Computed values

zinc-blende GaAs (F-43m), interstitial C, charge +1, spin 1/2, about C2v symmetry, nucleus: As with 4 Ga at 2.43 to 2.46 Å, 5.55 Å from the atom with the most spin, mean of 4 alike / PBEsol on HSE06 geometries / eQV_zz/h at the ⁷⁵As nucleus: 5.20 MHz / integrated spin magnetization in the atom's Voronoi volume: 0.014 electrons